[RPBE//rev-vdW-DF2] reaction Ru(dmbd)(CO)3* + O* → Ru(CO)3* + CH3C(CH2)C(CH3)CH2O* on Ru(10-15), dmbd: 2,3-dimethylbutadiene (remark: this method puts whole depositions too far uphill): ΔE_rxn (species adsorbed separately) = -0.69 eV
[r2SCAN ΔSCF on r2SCAN+rVV10 geometries] amorphous SiO2 with 4.1 OH per nm², C atom (in a molecule with no bond to the surface; bonded to H, C and 2 Co) of intact adsorbed dicobalt hexacarbonyl tert-butylacetylene, coverage 0.69 per nm² (remark: its lab check passed, but had no case like this; one small patch, and a learned potential made the glass; the surface is metastable, as it has a lower form): EB(C 1s) (adsorbate-free surface E_vac = 0, calibrated to one experimental line) = 289.58 eV
[PBEsol + Boltzmann transport] D022 Ga3Hf (remark: the same calculation in r2SCAN missed its lab check): phonon-limited electrical resistivity along a at 373 K = 13.9 μΩ-cm, ρc(373 K), phonon-limited = 15.3 μΩ-cm, directionally averaged electron-phonon resistivity at 373 K = 14.4 μΩ-cm
[DD-r2SCAN] InGaZnO4 (IGZO) (P2/m), (V(In)–H(i)) defect complex, cation-ordered supercell, global-minimum configuration found per charge state (remark: not checked against measurements): defect relaxation volume in charge state -2 at EF = E_VBM = 0.2 Å^3, relaxation volume in charge state -2 with the Fermi level at the conduction band minimum = -7.2 Å^3, biaxial strain coefficient of the formation energy ((001) plane, tensile strain positive) in charge state -2, Fermi energy at the valence-band maximum = -21 meV/%, strain coefficient of the formation energy for uniaxial stress along [100], tension positive, charge state q = -2, EF = VBM = 20 meV/%
[r2SCAN ΔSCF on r2SCAN+rVV10 geometries] β-Si3N4(0001) with 6.0 F and 6.0 NH per nm², O atom (in C4H10AlO; bonded to C and Al) of reacted AlMe2(OiPr) (split into C4H10AlFO (with F from the slab, on F) and CH3 (on Si)), coverage 0.67 × 10¹⁴ cm⁻² (remark: its lab check passed, but had no case like this; other products may be lower): EB(O 1s) (adsorbate-free surface E_vac = 0, calibrated to one experimental line) = 536.05 eV
[ωB97M-V/SMD//B3LYP-D4 with 12 explicit outer waters plus a DLPNO-CCSD(T) correction found without them] aqueous equilibrium [MoO3(OH)]⁻ + C6H5NO2 ⇌ [MoO3(C6H4NO2)(H2O)]⁻, ligand, in any protonation state: picolinate (remark: not checked against measurements, and ωB97M-V/SMD's mean absolute error on binding constants is 1.8 log units): logarithm of the equilibrium constant (log_10 K) at 25 °C = 4.6
[LAK + Boltzmann transport with a constant mean free path] Ga9Rh2 (Pc), r²SCAN geometry, b < a < c setting (remark: the same calculation in r2SCAN missed its lab check): effective carrier density derived from the magnitude of the averaged Hall coefficient at 295 K = 3.42 ×10²² cm⁻³, carrier Hall mobility normalised to a mean free path of 1 nm at 295 K = 0.580 cm²/Vs
[DFT (r2SCAN)] a-In–Ga–Zn–O with cation ratio In:Ga:Zn = 2:1:1, O atom (bonded to 2 Ga and 1 Zn; 3.44 Å from the defect) at interstitial H (charge +1; as a hydroxyl; nearest metals Zn at 2.3 Å, Zn at 2.3 Å, In at 2.6 Å, Ga at 2.8 Å and In at 3.0 Å) (remark: not checked against measurements; a learned potential made the glass; without the cell's charged background, about 0.2 eV higher per unit of positive charge; with the core hole its sign may differ): initial-state O 1s core-level shift (CLS) from the mean O binding energy in the defect-free film = 0.08 eV, initial-state O 1s core-level shift (CLS) from the same atom's binding energy in the pristine structure = 0.04 eV
[RPBE//r2SCAN+rVV10] clean copper (111) surface, reaction C2H5O* + H2O → EtOH + OH* at a full inhibitor layer of ethanol (bound by EtOH → C2H5O* + ½ H2; 4.7 per nm²), slab cell with a surface area of 1.48 nm² (remark: r2SCAN+rVV10 missed its lab check on layers' densities and losses; includes a rearrangement of the surface): Ea from the adsorbed state = 0.13 eV
[r2SCAN+rVV10] fluorinated β-Ga2O3(010), with 2.9 terminal F and 8.7 bridging F per nm², etch step HCl(g) → Cl (on 1 Ga) + H (on 1 F) (HCl splitting its H-Cl bond, starting over Ga and O), 1.37 nm² slab model (remark: the path only exchanges a proton, and ends with the molecule whole; the surface is metastable, as it has a lower form): scissile Cl–H bond length in the transition structure = 1.46 Å, lower bound on the imaginary frequency of the transition state = 414 cm⁻¹
[scalar-relativistic Hartree-Fock] an isolated pair of neutral Se and Zr atoms, lowest electronic state found, head-on collision, by centre-of-mass energy (remark: not checked against measurements): closest-approach distance at 1 eV = 1.901 Å, closest-approach distance at 3 eV = 1.827 Å, closest-approach distance at 10 eV = 1.662 Å, closest-approach distance at 30 eV = 1.434 Å, closest-approach distance at 100 eV = 1.138 Å, closest-approach distance at 300 eV = 0.869 Å
[CCSD(T)//ωB97X-D3(BJ)] gas-phase dissociative ionization e⁻ + ZnEt2 → ZnEt⁺ + C2H5 + 2 e⁻ (remark: not checked against measurements): thermochemical onset at 0 K = 9.88 eV